Calculated properties

Compound & Space group & Functional & Compression modulus [GPa] \\
\hline
rhombohedral NiCeCl6 & R-3 & r2SCAN+U & 22 \\
cubic SrKCs2F6 & Fm-3m & DFT (r2SCAN) & 27 \\